Simulation summary

When a 2D sheet of AuLi₃H₄O₄ (Cm, No. 8) (1 monolayer) is calculated with MACE-MPA-0+D3(BJ) (machine-learned potential), the energy of formation is -1.29 eV per atom. We ran r²SCAN on a neutral vacancy (V_Si) (site 2 of 3) in open-framework elemental silicon (Si24) (36-atom simulation cell) (remark: doubtful) and found that its net spin moment of the cell is 1.998 μB.